DFT results

SnNi₆Ta in P4/mmm, (110) plane strained biaxially by -1% by PBEsol → electronic density of states near the Fermi level (within about 0.2 eV) 0.560 states/eV per atom, strain-induced change in total energy 2.998 meV atom⁻¹, mean in-plane normal stress in the tension-positive convention -4.034 GPa
Ga₂AgZr in P4/mmm by LAK → electronic density of states near the Fermi level (within about 0.2 eV) 0.326 states/eV per atom, ⟨v_F⟩ 6.914 10⁵ m/s
RbTcF6 in Fm-3m, +3% biaxial strain in the (110) plane by r2SCAN+rVV10 (remark: doubtful: the average over energy may be far from the value at the Fermi level itself, and can even change the other way) → electronic density of states near the Fermi level (within about 0.2 eV) 2.076 states/eV per atom
Mo3Ru4Al in Cmmm, on the lattice of Ta3Ru4Al by r2SCAN → electronic density of states near the Fermi level (within about 0.2 eV) 0.976 states/eV per atom
NiHf₆Ge₂ in P6̄2m, +0.5% strain applied along the [0001] axis by r2SCAN+SOC → electronic density of states near the Fermi level (within about 0.2 eV) 0.824 states/eV per atom, strain-induced change in total energy 0.112 meV atom⁻¹, uniaxial stress (+ tensile, − compressive) 0.422 GPa
CsCl-type GaCo, (111) plane strained biaxially by +1% by LDA → electronic density of states near the Fermi level (within about 0.2 eV) 0.699 states/eV per atom, ⟨v_F⟩ 2.734 10⁵ m/s, strain-induced change in total energy 2.882 meV atom⁻¹, mean in-plane normal stress in the tension-positive convention 4.244 GPa
RuSi in Pnma, lattice fixed to that of NiSi by PBEsol → electronic density of states near the Fermi level (within about 0.2 eV) 0.653 states/eV per atom
BaZn3 in P4/mmm by PBEsol → electronic density of states near the Fermi level (within about 0.2 eV) 0.592 states/eV per atom, isotropic shear modulus μ (Hill approximation) 8.22 GPa, VRH-averaged elastic modulus E 22.91 GPa, polarization-averaged intraband plasma energy 5.677 eV, intraband plasma frequency ω_p (E ∥ ab) 6.364 eV, ħω_p,c 3.960 eV